Computed values

Q: What does BKS (force field) give for stishovite (silicon(IV) oxide)?
A: The energy difference ΔE with respect to the P1 phase is -271.2 meV atom⁻¹.

Q: What does LDA+SOC give for rutile SnO2 (P42/mnm) (remark: doubtful: it includes the strain energy of another functional's geometry)?
A: The energy difference ΔE with respect to the P1 phase is -591.1 meV atom⁻¹.

Task: estimate the r2SCAN+rVV10 result for AlSe₂ (Pa3̄) (remark: doubtful: it includes the strain energy of another functional's geometry).
Answer: energy difference ΔE with respect to the P1 phase 139.2 meV atom⁻¹

Q: What does rev-vdW-DF2 give for SeO2 (P42/mnm) (remark: doubtful)?
A: The energy difference ΔE with respect to the P1 phase is 266.9 meV atom⁻¹.